Compound; Functional; Height of Al above the clean surface's top atoms [Å]; Displacement of Al from the lattice site [Å]; Distance from Al to the nearest W [Å]; Bader charge of Al [e]; Largest displacement of a host atom [Å]
Al in place of one W atom 4.6 Å below the W(100) surface; rev-vdW-DF2; -4.65; 0.01; 2.75; 1.37; 0.06